Simulation summary

Within LDA, tetragonal SrCu₉Zn₄ (I4/mcm, no. 140) (compare: mixture) is found to have a LDA-calculated energy gap of 0.00 eV.
Within LDA, orthorhombic LiMgGa₁₀O₁₆ (C222₁, no. 20) (compare: mixture) is found to have a LDA-calculated energy gap of 0.00 eV.